Computed values

Ir3Pd3Ge2Si in Amm2 | r2SCAN meta-GGA | density of states within about 0.2 eV of the Fermi level: 0.406 states/eV per atom